{"formula": "aqueous cleavage of the Ge-Si bond of Ge(OSiH3)3-SiH3 (a cluster model of SiGe under its native oxide) by F⁻", "case": "3 additional explicit H₂O, etchant at 1 mol L⁻¹, alternative pathway (associative) rather than the lowest found", "xc": "ωB97M-V/C-PCM//B3LYP-D4", "remark": "this method missed its lab check; rough, as a constrained structure stands in for a saddle; ωB97M-V's barriers for Ge and SiGe are far above those from measured etch rates", "Gibbs energy of activation at 25 °C taken as the largest increase from the reactants or any preceding minimum [kJ mol⁻¹]": 155.3}
{"formula": "the aqueous cleavage of the Ge-N bond of Ge(OH)3-NH2 (a cluster model of the oxidised surface of a nitride of Ge) by water", "case": "3 further explicit waters, in pure water, associative path", "xc": "LC-ωPBE-D3(BJ)/SMD//B3LYP-D4", "remark": "this method missed its lab check", "Gibbs energy of activation at 25 °C taken as the largest increase from the reactants or any preceding minimum [kJ mol⁻¹]": 45.5, "log10 of the Eyring rate constant per bond (s⁻¹) in pure water at 25 °C": 4.8}
{"formula": "aqueous Si–N hydrolysis of the Si(OH)2F-NHSiH3 cluster model of SiN_x with water as the attacking species", "case": "associative pathway in pure water, 3 extra explicit H2O", "xc": "LC-ωPBE-D3(BJ)/SMD//B3LYP-D4", "remark": "this method missed its lab check; ωB97M-V's Si-N barriers are far below those from measured etch rates", "Gibbs energy of activation at 25 °C taken as the largest increase from the reactants or any preceding minimum [kJ mol⁻¹]": 54.5, "log10 of the Eyring rate constant per bond (s⁻¹) in pure water at 25 °C": 3.2}
{"formula": "aqueous oxidation of the Si-Si bond of Si(SiH3)2(OH)-SiH3 (a cluster model of silicon) by H2O2 with F⁻", "case": "multi-step oxidation pathway, 3 extra explicit waters, 1 mol L⁻¹ pre-associated etchant", "xc": "ωB97M-V/C-PCM//B3LYP-D4", "remark": "this method missed its lab check", "Gibbs energy of activation at 25 °C taken as the largest increase from the reactants or any preceding minimum [kJ mol⁻¹]": 69.1, "common logarithm of the transition-state theory (TST) rate per bond per second with 1 molar pre-associated etchant at 25 °C": 0.7}